Task: estimate the transition-state theory on optB88-vdW//r2SCAN+rVV10 result for the reaction Hf(OiPr)4 → Hf(OiPr)3* + OiPr* (Hf(OiPr)4 = tetraisopropoxohafnium) on a-Al2O3 slab with 7.2 surface OH per nm² (A = 2.22 nm², P = 10 Pa) (remark: r2SCAN+rVV10 missed its lab check on sticking probabilities; a higher saddle may lie on the way; an unconfirmed saddle; includes a surface proton's move; one patch of a glass that a learned potential made; other bonds change too; the product can fall back, so it assumes a further step that takes 1 s; the saddle may be that of another motion; the slab has a lower form; with estimated vibrations).
Answer: log10 of the net rate per site in s⁻¹, ignoring competing reactions (150 °C) 1.3, log10 of the net rate per site in s⁻¹, ignoring competing reactions (250 °C) 1.0, log10 of the net rate per site in s⁻¹, ignoring competing reactions (350 °C) 0.9 and log10 of the net rate per site in s⁻¹, ignoring competing reactions (450 °C) 0.5

Q: What does transition-state theory on rev-vdW-DF2//r2SCAN+rVV10 give for the reaction [C6H13S]* + HfCp(NMe2)3 → NMe2* + [C6H13S]Hf(C5H5)(NMe2)2 (HfCp(NMe2)3 = (cyclopentadienyl)tris(dimethylamido)hafnium) at a full inhibitor layer of hexanethiol (bound by HexSH → C6H13S* + ½ H2; 6.1 per nm²), less one molecule per cell, on bare copper(111) (A = 1.48 nm², P = 10 Pa) (remark: not checked against measurements; a lower path may exist; a surface atom is drawn up, over an unknown barrier; an inhibitor lifts off the surface, over an unknown barrier; from a constrained structure, not a true saddle; the final products' energy is unknown; with estimated vibrations)?
A: The log10 of the net rate per site in s⁻¹, ignoring competing reactions (150 °C) is -66.3, the log10 of the net rate per site in s⁻¹, ignoring competing reactions (250 °C) is -54.1 and the log10 of the net rate per site in s⁻¹, ignoring competing reactions (350 °C) is -45.8.

Task: estimate the transition-state theory on HSE06-D3(BJ)//r2SCAN+rVV10 result for the reaction MoF6 → MoF5* + F* at a full inhibitor layer of bis(dimethylamino)dimethylsilane (bound by SiMe2(NMe2)2 + H* → SiC4H12N* + C2H7N; 2.1 per nm²) on a-SiO2 slab with 4.1 surface OH per nm² (A = 1.45 nm², P = 10 Pa) (remark: not checked against measurements; a product has no bond to the surface, and might desorb; its electronic state is in doubt; one patch of a glass that a learned potential made; the product can fall back, so it assumes a further step that takes 1 s; the slab has a lower form; with estimated vibrations).
Answer: log10 of the net rate per site in s⁻¹, ignoring competing reactions (250 °C) -14.5, log10 of the net rate per site in s⁻¹, ignoring competing reactions (400 °C) -11.4 and log10 of the net rate per site in s⁻¹, ignoring competing reactions (550 °C) -9.5

Task: estimate the transition-state theory on rev-vdW-DF2//r2SCAN+rVV10 result for the reaction C6H5S* + H2 → PhSH + H* at a full inhibitor layer of benzenethiol (bound by PhSH + NH2* → C6H5S* + NH3; 3.4 per nm²) on non-crystalline Si3N4 with 4.3 surface NH2 and 4.3 surface NH per square nanometer (A = 1.16 nm², P = 10 Pa) (remark: r2SCAN+rVV10 missed its lab check on layers' densities and losses; its edge-sharing tetrahedra may be unusually reactive; one patch of a glass that a learned potential made; the loss may only thin the layer; the slab has a lower form).
Answer: log10 of the net rate per site in s⁻¹, ignoring competing reactions (150 °C) -22.0, log10 of the net rate per site in s⁻¹, ignoring competing reactions (250 °C) -17.2, log10 of the net rate per site in s⁻¹, ignoring competing reactions (350 °C) -14.0 and log10 of the net rate per site in s⁻¹, ignoring competing reactions (450 °C) -11.7

Task: estimate the transition-state theory on rev-vdW-DF2//r2SCAN+rVV10 result for the reaction N-H* + MoO2Cl2 → N-MoOCl2(OH)* on NH-terminated TiN(111) (a full NH monolayer on the sites of the next N layer) (A = 0.93 nm², P = 10 Pa) (remark: this method missed its lab check on sticking probabilities; crowded by its periodic images; the adsorbed molecule is an ion; the product can fall back, so it assumes a further step that takes 1 s).
Answer: log10 of the net rate per site in s⁻¹, ignoring competing reactions (150 °C) -1.9, log10 of the net rate per site in s⁻¹, ignoring competing reactions (250 °C) -4.2, log10 of the net rate per site in s⁻¹, ignoring competing reactions (350 °C) -5.7 and log10 of the net rate per site in s⁻¹, ignoring competing reactions (450 °C) -6.8

Task: estimate the transition-state theory on r2SCAN+rVV10 result for the reaction Hf(NO3)4 → HfN4O12* (with its ring open) at a full inhibitor layer of acetic acid (bound by AcOH → C2H3O2* + ½ H2; 7.6 per nm²) on bare ruthenium(0001) (A = 1.57 nm², P = 10 Pa) (remark: not checked against measurements; a product has no bond to the surface, and might desorb; an inhibitor lifts off the surface, over an unknown barrier; includes a rearrangement of the surface; the adsorbed precursor is ionized, so this holds only at about one per cell; the inhibitors move aside, over an unknown barrier; with estimated vibrations).
Answer: log10 of the net rate per site in s⁻¹, ignoring competing reactions (150 °C) 1.9, log10 of the net rate per site in s⁻¹, ignoring competing reactions (250 °C) 1.1 and log10 of the net rate per site in s⁻¹, ignoring competing reactions (350 °C) 0.7

Task: estimate the transition-state theory on optB88-vdW//r2SCAN+rVV10 result for the reaction O-H* + Hf(NMe2)4 → O-Hf(NMe2)3* + HNMe2 (Hf(NMe2)4 = tetrakis(dimethylamido)hafnium) at a full inhibitor layer of pyrrole (bound by pyrrole + OH* → C4H4N* + H2O; 3.3 per nm²), less one molecule per cell, on a-HfO2 slab with 6.7 surface OH per nm² (A = 1.19 nm², P = 10 Pa) (remark: not checked against measurements; from a constrained structure, not a true saddle; one patch of a glass that a learned potential made; the top may be a constrained point on the way into the layer; with estimated vibrations).
Answer: log10 of the net rate per site in s⁻¹, ignoring competing reactions (150 °C) 3.4, log10 of the net rate per site in s⁻¹, ignoring competing reactions (250 °C) 1.8 and log10 of the net rate per site in s⁻¹, ignoring competing reactions (350 °C) 0.3

Q: What does transition-state theory on rev-vdW-DF2//r2SCAN+rVV10 give for the reaction SiH3Me → SiH2Me* + H* (opening one of the surface's Si-Ge bonds; SiH3Me = methylsilane) on Si0.5Ge0.5(100)-(2×1) slab with one H adsorbed on each atom of the surface dimers (A = 1.22 nm², P = 10 Pa) (remark: this method missed its lab check on sticking probabilities; one random arrangement of the alloy; with estimated vibrations)?
A: The log10 of the net rate per site in s⁻¹, ignoring competing reactions (150 °C) is -17.1, the log10 of the net rate per site in s⁻¹, ignoring competing reactions (250 °C) is -13.4, the log10 of the net rate per site in s⁻¹, ignoring competing reactions (350 °C) is -10.9 and the log10 of the net rate per site in s⁻¹, ignoring competing reactions (450 °C) is -9.5.

Q: What does transition-state theory on r2SCAN+rVV10 give for the reaction MoO2Cl2 → MoO2Cl* + Cl* on bare TiC(100) slab (A = 1.21 nm², P = 10 Pa) (remark: this method missed its lab check on sticking probabilities; the product can fall back, so it assumes a further step that takes 1 s; the saddle may be that of another motion)?
A: The log10 of the net rate per site in s⁻¹, ignoring competing reactions (150 °C) is -10.4, the log10 of the net rate per site in s⁻¹, ignoring competing reactions (250 °C) is -8.1, the log10 of the net rate per site in s⁻¹, ignoring competing reactions (350 °C) is -6.6 and the log10 of the net rate per site in s⁻¹, ignoring competing reactions (450 °C) is -5.5.

Q: What does transition-state theory on r2SCAN+rVV10 give for the reaction Mo(MeCp)(CO)2(NO) → O* + C8H7MoNO2* (Mo(MeCp)(CO)2(NO) = dicarbonyl(methylcyclopentadienyl)(nitrosyl)molybdenum) at a full inhibitor layer of butanethiol (bound by BuSH → C4H9S* + ½ H2; 5.9 per nm²), less one molecule per cell, on bare molybdenum(110) (A = 1.54 nm², P = 10 Pa) (remark: not checked against measurements; from a constrained structure, not a true saddle; the inhibitors move aside, over an unknown barrier; the rate leaves out the wait in a deeper state, so may be far too fast; the top may be a constrained point on the way into the layer; with estimated vibrations)?
A: The log10 of the net rate per site in s⁻¹, ignoring competing reactions (150 °C) is -8.4, the log10 of the net rate per site in s⁻¹, ignoring competing reactions (250 °C) is -7.2 and the log10 of the net rate per site in s⁻¹, ignoring competing reactions (350 °C) is -6.3.

Q: What does transition-state theory on HSE06-D3(BJ)//r2SCAN+rVV10 give for the reaction O-H* + MoCl5 → O-MoCl4* + HCl at a full inhibitor layer of 3-hexyne (bound by hexyne + H* → C6H11*; 2.7 per nm²), less one molecule per cell, on a-TiO2 slab with 4.1 surface OH per nm² (A = 1.46 nm², P = 10 Pa) (remark: not checked against measurements; an unconfirmed saddle; its electronic state is in doubt; one patch of a glass that a learned potential made; the separated products may be too high; with estimated vibrations)?
A: The log10 of the net rate per site in s⁻¹, ignoring competing reactions (250 °C) is 2.6, the log10 of the net rate per site in s⁻¹, ignoring competing reactions (400 °C) is 2.7 and the log10 of the net rate per site in s⁻¹, ignoring competing reactions (550 °C) is 2.3.

Q: What does transition-state theory on ωB97M-V//r2SCAN+rVV10 give for the reaction N-H* + Ge2H6 → N-GeH2(GeH3)* + H2 on NH2/OH/NH-terminated amorphous Si2N2O (1.7, 3.4 and 3.4 groups/nm², respectively) (A = 1.18 nm², P = 10 Pa) (remark: r2SCAN+rVV10 missed its lab check on sticking probabilities; its edge-sharing tetrahedra may be unusually reactive; one patch of a glass that a learned potential made; the slab has a lower form; with estimated vibrations)?
A: The log10 of the net rate per site in s⁻¹, ignoring competing reactions (150 °C) is -18.1, the log10 of the net rate per site in s⁻¹, ignoring competing reactions (250 °C) is -14.8, the log10 of the net rate per site in s⁻¹, ignoring competing reactions (350 °C) is -12.5 and the log10 of the net rate per site in s⁻¹, ignoring competing reactions (450 °C) is -10.9.

Task: estimate the transition-state theory on HSE06-D3(BJ)//r2SCAN+rVV10 result for the reaction O-[C6H11]* + MoCl5 → O-MoCl4* + [C6H11]Cl at a full inhibitor layer of 3-hexyne (bound by hexyne + H* → C6H11*; 2.7 per nm²), less one molecule per cell, on amorphous MoO3 with 4.1 OH/nm² (model of the native oxide on Mo) (A = 1.46 nm², P = 10 Pa) (remark: not checked against measurements; a structure isn't fully relaxed; from a constrained structure, not a true saddle; one patch of a glass that a learned potential made; with estimated vibrations).
Answer: log10 of the net rate per site in s⁻¹, ignoring competing reactions (250 °C) -13.4, log10 of the net rate per site in s⁻¹, ignoring competing reactions (400 °C) -10.9 and log10 of the net rate per site in s⁻¹, ignoring competing reactions (550 °C) -9.2

Q: What does transition-state theory on HSE06-D3(BJ)//r2SCAN+rVV10 give for the reaction O-H* + HfCpCl3 → O-Hf(C5H5)Cl2* + HCl (HfCpCl3 = trichloro(cyclopentadienyl)hafnium) on Cu2O(100) with 5.6 bridging OH per nm² (a model of copper's native oxide) (1.43 nm² cell, gas at 10 Pa) (remark: r2SCAN+rVV10 missed its lab check on sticking probabilities; includes a rearrangement of the surface)?
A: The log10 of the net rate per site in s⁻¹, ignoring competing reactions (150 °C) is 4.1, the log10 of the net rate per site in s⁻¹, ignoring competing reactions (250 °C) is 4.1, the log10 of the net rate per site in s⁻¹, ignoring competing reactions (350 °C) is 4.0 and the log10 of the net rate per site in s⁻¹, ignoring competing reactions (450 °C) is 3.8.

Task: estimate the transition-state theory on optB88-vdW//r2SCAN+rVV10 result for the reaction O-H* + Hf(MeCp)2Me2 → O-Hf(MeCp)2Me* + CH4 (Hf(MeCp)2Me2 = dimethylbis(methylcyclopentadienyl)hafnium) on amorphous WO3 with 4.1 OH per nm² (a model of tungsten's native oxide) (1.46 nm² cell, gas at 10 Pa) (remark: r2SCAN+rVV10 missed its lab check on sticking probabilities; one patch of a glass that a learned potential made).
Answer: log10 of the net rate per site in s⁻¹, ignoring competing reactions (150 °C) 4.1, log10 of the net rate per site in s⁻¹, ignoring competing reactions (250 °C) 4.1, log10 of the net rate per site in s⁻¹, ignoring competing reactions (350 °C) 4.0 and log10 of the net rate per site in s⁻¹, ignoring competing reactions (450 °C) 3.7

Task: estimate the transition-state theory on optB88-vdW//r2SCAN+rVV10 result for the reaction Si-H* + Si3H8 → Si-SiH2(SiH3)* + SiH4 on H-passivated Si(100)-2×1 with each dimer atom bonded to one H (A = 1.18 nm², P = 10 Pa) (remark: r2SCAN+rVV10 missed its lab check on sticking probabilities; with estimated vibrations).
Answer: log10 of the net rate per site in s⁻¹, ignoring competing reactions (150 °C) -21.7, log10 of the net rate per site in s⁻¹, ignoring competing reactions (250 °C) -17.7, log10 of the net rate per site in s⁻¹, ignoring competing reactions (350 °C) -15.0 and log10 of the net rate per site in s⁻¹, ignoring competing reactions (450 °C) -13.0

Task: estimate the transition-state theory on rev-vdW-DF2//r2SCAN+rVV10 result for the reaction HfCl4 → HfCl3* + Cl* at a full inhibitor layer of (dimethylamino)trimethylsilane (bound by SiMe3(NMe2) → SiC5H14N* + ½ H2; 2.0 per nm²), less one molecule per cell, on bare tungsten(110) (A = 1.48 nm², P = 10 Pa) (remark: not checked against measurements; the product can fall back, so it assumes a further step that takes 1 s; with estimated vibrations).
Answer: log10 of the net rate per site in s⁻¹, ignoring competing reactions (150 °C) -2.3, log10 of the net rate per site in s⁻¹, ignoring competing reactions (250 °C) -1.7 and log10 of the net rate per site in s⁻¹, ignoring competing reactions (350 °C) -1.4